First-principles data

[r2SCAN + transition-state theory with r2SCAN vibrations] orthorhombic hafnium monosilicide (Pnma), stoichiometric composition (remark: this method missed its lab check on diffusion in compounds; a lower path may exist): Arrhenius activation energy at 300 °C of the net-transport (not tracer) diffusivity of Si (along c) = 5.85 eV, log10 of the net-transport (not tracer) diffusivity of Si in cm²/s at 100 °C (along c) = -78.9, log10 of the net-transport (not tracer) diffusivity of Si in cm²/s at 300 °C (along c) = -51.4, log10 of the net-transport (not tracer) diffusivity of Si in cm²/s at 400 °C (along c) = -43.7, prefactor of the net-transport (not tracer) diffusivity of Si (along c) = 1 cm²/s, activation volume of the net-transport (not tracer) diffusivity of Si (along c) = 1.49 atomic volumes